Calculated properties

When Fr₂CuCl₅ (P4/mmm) is calculated with r2SCAN, the magnetic moment is 0.2 Bohr magnetons per atom.

We ran AM05 on Mn4FePtNi4 (P4/m) and found that its magnetic moment is 2.0 Bohr magnetons per atom.

When FePt₂Pd (Pmmm) (same cell size and shape as FePt₂Ni) is calculated with r2SCAN, the magnetic moment is 1.0 Bohr magnetons per atom.

We ran r2SCAN on MnNF (Pmn2₁) and found that its magnetic moment is 0.0 Bohr magnetons per atom.

We ran HSE06 on TaCo₂Ni (I-4m2) and found that its magnetic moment is 0.6 Bohr magnetons per atom.

We ran TASK on VRh₂Ga (I4/mmm) and found that its magnetic moment is 0.3 Bohr magnetons per atom.

We ran LDA on MnCl2 (P21) (on the lattice of CrCl2) and found that its magnetic moment is 0.0 Bohr magnetons per atom.

We ran TM on UFe₂Si₂ (I4/mmm) (under biaxial strain of +2.25% in the (001) plane) and found that its magnetic moment is 0.3 Bohr magnetons per atom.

We ran r2SCAN on Sr₂Ag₂MnO₂Se₂ (I4/mmm) and found that its magnetic moment is 0.5 Bohr magnetons per atom.

When CoFe3Ni4 (P4/mmm) (+4.5% shear strain between [100] and [001]) is calculated with AM05, the magnetic moment is 1.5 Bohr magnetons per atom.

When Y₆RuO₁₂ (R-3) is calculated with PBEsol, the magnetic moment is 0.1 Bohr magnetons per atom.

We ran PBEsol on Pd₃Pt₂Ni₃ (R3m) (at a pressure of 8 GPa) and found that its magnetic moment is 0.4 Bohr magnetons per atom.

We ran vdW-DF-cx on FeRh₂In₃ (P4/mmm) (remark: not the ground state) and found that its magnetic moment is 0.4 Bohr magnetons per atom.

When CrVF₆ (R-3) (same cell size and shape as CrMoF₆) is calculated with HSE06, the magnetic moment is 0.6 Bohr magnetons per atom.

When Ni₉ZnSb₂ (P4/mmm) is calculated with r2SCAN+SOC, the magnetic moment is 0.1 Bohr magnetons per atom.

When Cm₃CdO₄ (R-3m) is calculated with HSE06, the magnetic moment is 0.0 Bohr magnetons per atom.